Relaxed structures from a DFT study of Nb on Si's site at the C core of the 30° Shockley partial in SiC (F-43m)

They can include metastable forms and reference structures, such as a clean host or a free molecule. Learned potentials proposed many of the starting structures, and made any amorphous part.

The defect in the dipole's cell (C288NbSi287, charge -1), relaxed in r2SCAN:
576
Lattice="16.4965 -15.1155 0.7512 15.6266 15.1155 -0.6638 0 0 12.3218" pbc="T T T"
C 9.612 7.231 -0.274
Si 20.345 5.349 -0.17
C 20.326 7.227 -0.176
Si 11.408 7.853 -0.191
Si 22.096 7.87 -0.232
C 11.425 9.748 -0.17
C 16.858 2.197 -0.058
Si 13.274 2.822 -0.095
Si 18.621 2.831 -0.083
C 13.228 4.711 -0.145
C 18.577 4.714 -0.127
Si 15.007 5.336 -0.125
C 14.99 7.223 -0.135
Si 16.77 7.848 -0.131
C 16.772 9.732 -0.107
Si 13.221 10.37 -0.109
Si 18.552 10.355 -0.129
C 18.574 12.233 -0.08
Si 11.625 0.302 0.027
C 13.266 12.26 -0.038
Si 15.066 12.895 -0.019
C 9.902 -0.339 0.075
Si 9.952 -2.219 0.208
Si 20.634 -2.187 0.176
C 22.521 -5.331 0.316
C 8.22 -2.907 0.335
C 24.322 -2.76 0.331
C 6.461 -5.381 0.447
Si 8.237 -4.758 0.352
Si 24.316 -4.681 0.385
Si 4.731 -2.272 0.498
C 4.76 -0.425 0.506
Si 26.149 -2.174 0.651
Si 3.085 0.29 0.713
C 31.671 -0.324 0.848
Si 29.923 0.316 0.898
C 3.26 2.196 0.921
C 26.301 -0.286 0.953
Si 5.071 2.851 0.968
Si 26.524 2.894 1.134
C 5.104 4.736 1.057
C 26.548 4.764 1.165
Si 6.919 5.325 1.189
Si 8.714 7.877 1.239
C 8.787 2.157 1.325
C 24.753 2.347 1.254
C 10.533 4.707 1.328
Si 22.998 5.391 1.282
C 22.986 7.257 1.289
Si 10.571 2.811 1.382
Si 21.274 2.847 1.398
C 15.908 4.71 1.424
C 21.239 4.729 1.361
Si 12.319 5.334 1.378
Si 17.681 5.339 1.414
C 12.309 7.227 1.363
C 17.661 7.221 1.405
Si 19.436 7.85 1.377
Si 14.096 7.851 1.403
C 14.108 9.742 1.43
C 19.43 9.727 1.399
Si 15.896 10.368 1.445
C 23.088 -0.31 1.488
Si 19.602 0.321 1.547
C 14.186 2.196 1.468
C 19.519 2.205 1.462
Si 15.954 2.825 1.47
C 15.936 12.258 1.507
Si 17.73 12.888 1.492
C 12.521 -0.323 1.599
C 17.849 -0.318 1.579
Si 9.002 0.282 1.594
Si 14.276 0.309 1.57
Si 24.727 0.529 1.589
C 14.401 -12.903 1.693
Si 16.187 -12.273 1.674
C 16.234 -10.382 1.732
Si 18.021 -9.756 1.746
C 14.45 -5.347 1.746
Si 16.222 -4.719 1.734
C 16.176 -2.834 1.682
Si 12.6 -2.207 1.69
Si 17.944 -2.202 1.68
Si 12.693 -9.736 1.776
C 12.694 -7.857 1.791
C 18.035 -7.864 1.765
Si 14.467 -7.23 1.761
Si 19.822 -7.237 1.8
C 19.813 -5.345 1.779
Si 10.884 -4.725 1.8
Si 21.6 -4.711 1.827
C 10.846 -2.845 1.756
C 21.558 -2.822 1.761
Si 23.335 -2.158 1.783
C 23.421 -7.879 1.918
Si 9.136 -7.237 1.882
C 9.121 -5.367 1.887
Si 7.353 -2.312 1.916
C 7.425 -0.511 1.91
C 25.222 -5.327 1.962
Si 5.575 -4.761 2.011
C 5.572 -2.884 2.049
Si 27.028 -4.725 2.11
C 27.065 -2.833 2.186
Nb 5.767 0.307 2.2
Si 28.883 -2.216 2.261
C 2.203 -0.328 2.269
Si 0.449 0.311 2.32
C 29.025 -0.323 2.415
Si 27.295 0.323 2.502
C 27.379 2.223 2.643
C 6.01 2.331 2.565
Si 25.663 5.387 2.724
Si 7.845 2.787 2.798
Si 23.892 2.949 2.822
C 7.836 4.699 2.773
C 23.88 4.8 2.81
Si 9.621 5.336 2.841
C 9.618 7.241 2.807
Si 22.098 7.865 2.848
C 22.166 2.224 2.938
C 13.226 4.708 2.937
Si 20.346 5.349 2.91
C 14.99 7.223 2.946
C 20.327 7.227 2.905
Si 11.41 7.86 2.89
C 11.424 9.755 2.911
Si 22.225 0.333 3.038
C 11.494 2.185 2.965
C 16.861 2.198 3.021
Si 13.271 2.819 2.988
Si 18.622 2.831 2.997
C 18.578 4.714 2.953
Si 15.006 5.335 2.957
Si 16.771 7.849 2.95
C 16.775 9.736 2.976
Si 13.219 10.373 2.973
Si 18.556 10.36 2.958
C 18.582 12.247 3.016
C 13.26 12.264 3.045
C 15.195 -0.32 3.118
C 20.489 -0.31 3.115
Si 11.611 0.297 3.133
Si 16.947 0.312 3.103
Si 15.059 12.897 3.063
C 17.064 -12.907 3.202
Si 18.864 -12.281 3.219
C 13.512 -2.84 3.231
C 18.857 -2.832 3.245
Si 15.271 -2.205 3.207
C 9.857 -0.344 3.217
Si 13.53 -12.266 3.251
C 13.57 -10.377 3.3
C 18.911 -10.386 3.285
Si 20.706 -9.756 3.347
Si 15.349 -9.749 3.28
C 15.358 -7.862 3.298
Si 11.804 -7.233 3.34
Si 17.139 -7.235 3.3
C 11.787 -5.357 3.326
C 17.124 -5.347 3.284
Si 13.553 -4.721 3.283
Si 18.904 -4.719 3.302
Si 9.954 -2.225 3.306
Si 20.631 -2.193 3.261
C 10.034 -7.865 3.397
C 20.724 -7.86 3.357
Si 22.521 -7.236 3.431
C 22.524 -5.326 3.396
C 24.331 -2.748 3.408
C 6.461 -5.382 3.532
Si 8.236 -4.758 3.457
Si 24.32 -4.676 3.465
C 8.21 -2.883 3.472
Si 4.74 -2.259 3.66
Si 26.178 -2.185 3.728
C 4.8 -0.396 3.894
C 31.654 -0.322 3.928
Si 3.086 0.304 3.857
C 26.416 -0.318 4.044
Si 29.906 0.317 3.984
Si 24.772 0.527 3.954
C 3.255 2.207 4.005
Si 5.07 2.853 4.097
Si 26.538 2.901 4.217
C 5.099 4.742 4.157
C 26.554 4.767 4.243
C 24.782 2.341 4.339
Si 6.913 5.331 4.273
Si 8.712 7.878 4.32
C 8.759 2.134 4.416
C 10.525 4.696 4.41
C 21.237 4.727 4.442
Si 22.996 5.388 4.37
C 12.306 7.223 4.443
C 22.987 7.251 4.371
C 14.192 2.195 4.547
C 19.516 2.205 4.542
Si 10.56 2.794 4.47
Si 15.958 2.825 4.549
Si 21.27 2.846 4.481
C 15.909 4.71 4.504
Si 12.316 5.329 4.461
Si 17.682 5.339 4.494
C 17.66 7.221 4.486
Si 14.094 7.849 4.483
Si 19.436 7.847 4.458
C 14.105 9.739 4.51
C 19.431 9.723 4.482
Si 15.892 10.367 4.526
C 23.197 -0.273 4.594
Si 14.298 0.308 4.641
Si 19.592 0.32 4.636
C 15.926 12.257 4.586
Si 17.71 12.895 4.577
C 12.558 -0.33 4.663
C 17.843 -0.318 4.662
C 14.394 -12.902 4.773
Si 16.181 -12.272 4.754
C 16.231 -10.38 4.811
Si 18.02 -9.753 4.826
C 18.035 -7.861 4.845
Si 14.468 -7.23 4.842
C 14.451 -5.348 4.826
Si 16.222 -4.719 4.814
C 10.871 -2.866 4.825
C 16.176 -2.835 4.762
C 21.575 -2.808 4.841
Si 12.619 -2.215 4.765
Si 17.942 -2.202 4.761
Si 8.926 0.25 4.788
Si 12.696 -9.735 4.856
C 12.696 -7.856 4.871
Si 19.823 -7.233 4.884
C 19.817 -5.339 4.861
Si 10.896 -4.743 4.874
Si 21.606 -4.703 4.908
Si 23.364 -2.14 4.871
C 23.419 -7.875 5
Si 9.144 -7.261 4.954
C 9.14 -5.407 4.953
C 25.22 -5.326 5.044
Si 5.581 -4.778 5.101
Si 7.345 -2.311 5.092
Si 27.025 -4.726 5.195
C 5.582 -2.918 5.158
C 27.059 -2.833 5.279
Si 28.875 -2.21 5.349
C 2.154 -0.324 5.356
Si 0.422 0.316 5.4
Si 5.702 0.282 5.427
C 28.998 -0.315 5.515
Si 27.246 0.336 5.601
C 5.953 2.178 5.629
C 7.337 -0.5 5.67
C 27.376 2.229 5.729
Si 25.662 5.379 5.806
Si 7.803 2.752 5.878
Si 23.898 2.904 5.891
C 7.81 4.673 5.851
C 23.884 4.773 5.886
Si 9.608 5.32 5.922
C 9.61 7.23 5.887
Si 22.099 7.855 5.93
C 11.508 2.184 6.04
C 22.162 2.224 6.013
C 13.229 4.71 6.016
C 18.577 4.713 6.034
Si 15.008 5.337 6.037
Si 20.345 5.346 5.991
C 14.99 7.223 6.027
C 20.326 7.222 5.986
Si 11.406 7.852 5.97
Si 16.771 7.85 6.031
C 11.422 9.748 5.991
Si 18.553 10.363 6.037
Si 22.258 0.343 6.101
C 16.861 2.197 6.102
Si 13.279 2.823 6.066
Si 18.622 2.831 6.078
C 16.773 9.736 6.056
Si 13.218 10.369 6.052
C 18.568 12.247 6.091
C 13.259 12.26 6.123
Si 15.055 12.897 6.144
C 9.978 -0.367 6.245
C 15.194 -0.32 6.203
C 20.504 -0.304 6.18
Si 11.674 0.294 6.186
Si 16.946 0.312 6.187
C 17.054 -12.902 6.282
Si 13.526 -12.266 6.335
Si 18.855 -12.273 6.303
C 13.516 -2.841 6.315
C 18.859 -2.829 6.324
Si 15.274 -2.205 6.29
Si 20.633 -2.187 6.337
C 13.568 -10.376 6.382
C 18.905 -10.38 6.367
Si 20.702 -9.755 6.435
Si 15.348 -9.749 6.361
C 15.358 -7.861 6.379
C 20.721 -7.858 6.443
Si 11.804 -7.237 6.423
Si 17.138 -7.234 6.382
C 11.789 -5.361 6.41
C 17.124 -5.346 6.365
Si 13.554 -4.723 6.366
Si 18.904 -4.717 6.383
Si 9.995 -2.257 6.373
C 10.034 -7.872 6.481
Si 22.518 -7.237 6.514
C 22.521 -5.329 6.479
Si 8.264 -4.825 6.518
Si 24.316 -4.68 6.547
C 8.282 -3.006 6.508
C 24.321 -2.759 6.493
C 6.471 -5.401 6.611
Si 4.713 -2.232 6.718
Si 26.148 -2.174 6.812
C 4.732 -0.339 6.871
Si 3.041 0.313 6.927
C 31.65 -0.322 7.009
C 26.301 -0.286 7.113
Si 29.91 0.318 7.058
C 3.231 2.209 7.087
Si 5.061 2.809 7.163
C 5.099 4.711 7.231
Si 26.524 2.893 7.297
C 26.548 4.762 7.329
C 7.377 -0.514 7.421
C 24.752 2.346 7.415
Si 6.907 5.317 7.354
Si 22.999 5.383 7.443
C 22.991 7.244 7.449
Si 8.709 7.872 7.401
C 8.791 2.141 7.475
Si 10.571 2.804 7.542
C 10.53 4.701 7.487
C 21.24 4.725 7.522
Si 12.317 5.332 7.54
C 12.306 7.225 7.524
Si 19.438 7.85 7.537
C 23.088 -0.31 7.65
C 14.192 2.196 7.628
C 19.52 2.204 7.623
Si 15.958 2.826 7.63
Si 21.274 2.845 7.559
C 15.91 4.711 7.585
Si 17.683 5.34 7.574
C 17.662 7.222 7.565
Si 14.094 7.85 7.564
C 14.104 9.74 7.591
C 19.435 9.729 7.557
Si 15.891 10.368 7.606
C 17.85 -0.317 7.742
Si 9.015 0.255 7.711
Si 14.295 0.309 7.73
Si 19.603 0.32 7.71
C 15.922 12.257 7.668
Si 17.708 12.894 7.656
Si 16.178 -12.269 7.837
C 16.178 -2.834 7.845
Si 17.945 -2.202 7.842
C 12.555 -0.327 7.754
Si 24.726 0.529 7.751
C 14.394 -12.901 7.854
C 16.229 -10.379 7.893
Si 18.017 -9.752 7.909
Si 12.692 -9.737 7.939
C 18.032 -7.861 7.928
Si 14.467 -7.231 7.924
C 14.45 -5.348 7.909
C 19.811 -5.343 7.943
Si 16.222 -4.719 7.897
C 10.877 -2.865 7.914
C 21.557 -2.821 7.923
Si 12.621 -2.212 7.85
Si 23.334 -2.158 7.944
C 12.694 -7.858 7.955
Si 9.146 -7.264 8.044
Si 19.82 -7.234 7.967
C 9.144 -5.412 8.045
Si 10.897 -4.743 7.961
Si 21.598 -4.71 7.99
Si 7.378 -2.317 8.002
C 23.416 -7.884 8.08
C 25.22 -5.33 8.123
Si 5.586 -4.764 8.167
C 5.596 -2.896 8.199
Si 27.025 -4.727 8.271
C 27.062 -2.834 8.348
Si 5.816 0.241 8.338
Si 28.878 -2.217 8.423
C 2.142 -0.327 8.433
Si 0.415 0.315 8.484
C 29.018 -0.323 8.578
Si 27.29 0.323 8.666
C 5.997 2.142 8.687
C 27.376 2.224 8.807
Si 7.828 2.738 8.946
C 7.817 4.665 8.925
Si 25.664 5.386 8.892
Si 23.892 2.948 8.985
C 23.88 4.798 8.974
Si 9.611 5.319 9
C 9.61 7.229 8.967
Si 22.101 7.861 9.005
C 11.501 2.186 9.119
C 22.166 2.224 9.1
Si 13.274 2.82 9.146
C 13.227 4.709 9.096
C 18.578 4.714 9.114
Si 15.007 5.336 9.117
Si 20.347 5.348 9.07
C 14.991 7.223 9.106
C 20.328 7.225 9.064
Si 11.405 7.854 9.05
Si 16.772 7.851 9.11
C 16.776 9.737 9.134
C 11.42 9.751 9.072
Si 13.216 10.37 9.134
Si 18.558 10.365 9.113
Si 22.225 0.333 9.2
C 16.861 2.198 9.182
Si 18.622 2.831 9.158
C 18.585 12.25 9.161
C 13.254 12.262 9.207
Si 15.052 12.896 9.225
C 9.879 -0.349 9.303
C 15.195 -0.32 9.285
C 20.489 -0.309 9.278
Si 11.62 0.297 9.262
Si 16.947 0.312 9.268
C 17.049 -12.903 9.365
Si 13.527 -12.265 9.414
Si 18.851 -12.276 9.382
C 18.903 -10.382 9.449
Si 15.347 -9.748 9.443
C 17.123 -5.346 9.447
Si 13.553 -4.72 9.449
C 13.514 -2.839 9.4
C 18.856 -2.83 9.408
Si 9.963 -2.231 9.441
Si 15.273 -2.204 9.373
Si 20.63 -2.193 9.424
C 13.568 -10.376 9.464
Si 20.704 -9.769 9.509
C 15.356 -7.861 9.462
C 20.723 -7.867 9.52
Si 11.804 -7.233 9.507
Si 17.137 -7.234 9.463
C 11.789 -5.357 9.496
Si 18.902 -4.717 9.464
C 10.035 -7.866 9.57
Si 22.518 -7.241 9.593
C 22.522 -5.33 9.558
Si 8.245 -4.767 9.583
Si 24.318 -4.679 9.626
C 8.236 -2.908 9.551
C 24.33 -2.75 9.57
C 6.47 -5.391 9.681
Si 4.749 -2.233 9.774
C 4.817 -0.345 9.844
Si 26.177 -2.187 9.891
Si 3.09 0.299 9.96
C 31.639 -0.324 10.094
Si 29.897 0.317 10.15
Si 24.772 0.527 10.117
C 26.415 -0.319 10.208
C 3.247 2.198 10.155
Si 5.077 2.787 10.224
C 5.107 4.698 10.302
Si 26.538 2.902 10.382
C 26.553 4.769 10.41
Si 6.912 5.31 10.429
C 24.782 2.341 10.502
Si 22.996 5.394 10.532
C 22.986 7.258 10.533
Si 8.71 7.871 10.48
C 8.787 2.152 10.556
Si 10.565 2.804 10.624
Si 21.27 2.848 10.643
C 10.53 4.702 10.568
C 21.238 4.729 10.603
Si 12.317 5.332 10.62
C 12.307 7.225 10.603
C 17.661 7.22 10.645
Si 14.095 7.85 10.643
Si 19.437 7.849 10.615
C 19.433 9.724 10.635
C 14.188 2.196 10.708
C 19.516 2.206 10.704
Si 15.956 2.825 10.71
C 15.909 4.71 10.665
Si 17.682 5.339 10.654
C 14.106 9.74 10.669
Si 15.894 10.367 10.684
C 15.93 12.256 10.743
Si 17.72 12.889 10.726
C 12.53 -0.324 10.824
C 17.841 -0.317 10.826
C 23.197 -0.273 10.756
Si 8.931 0.261 10.815
Si 14.281 0.309 10.804
Si 19.591 0.321 10.799
C 14.391 -12.902 10.936
Si 16.178 -12.271 10.918
C 16.175 -2.834 10.928
Si 12.605 -2.208 10.928
Si 17.941 -2.202 10.924
C 16.229 -10.38 10.975
Si 18.017 -9.754 10.989
Si 12.696 -9.733 11.021
C 12.695 -7.854 11.037
C 18.034 -7.861 11.008
Si 14.467 -7.229 11.006
Si 19.822 -7.234 11.043
C 14.449 -5.346 10.992
C 19.816 -5.34 11.021
Si 10.887 -4.727 11.038
Si 16.221 -4.718 10.978
C 10.853 -2.849 10.989
C 21.575 -2.809 11.003
Si 23.363 -2.14 11.032
C 7.341 -0.481 10.951
Si 9.138 -7.241 11.12
C 9.127 -5.376 11.117
Si 21.605 -4.704 11.069
Si 7.35 -2.258 11.111
C 23.418 -7.888 11.159
C 25.219 -5.33 11.204
Si 5.584 -4.769 11.24
C 5.592 -2.919 11.268
Si 27.024 -4.728 11.357
C 27.059 -2.835 11.441
Si 5.793 0.238 11.401
Si 28.875 -2.211 11.512
C 2.169 -0.329 11.485
Si 0.434 0.312 11.551
C 28.999 -0.317 11.681
Si 27.247 0.336 11.765
C 5.98 2.15 11.784
C 27.377 2.229 11.892
Si 7.822 2.739 12.023
C 7.816 4.667 12.009
C 23.884 4.778 12.048
Si 25.659 5.389 11.969
Si 23.897 2.908 12.053
Si 9.611 5.321 12.08
C 11.503 2.191 12.201
C 22.163 2.226 12.175
C 20.505 -0.303 12.34
Si 16.938 0.312 12.349
Si 22.259 0.344 12.262
C 17.061 -12.906 12.442
C 15.18 -0.319 12.365
Si 13.527 -12.266 12.498
Si 18.864 -12.284 12.453
C 13.57 -10.377 12.545
C 18.91 -10.388 12.526
Si 15.349 -9.749 12.524
C 15.359 -7.861 12.541
Si 17.139 -7.234 12.543
C 17.125 -5.346 12.526
Si 13.548 -4.718 12.529
Si 18.905 -4.717 12.543
C 13.503 -2.835 12.478
C 18.86 -2.83 12.485
Si 15.265 -2.204 12.452
Si 20.706 -9.762 12.576
C 10.028 -7.855 12.646
C 20.723 -7.864 12.594
Si 11.8 -7.228 12.586
C 11.78 -5.349 12.574
Si 22.519 -7.241 12.67
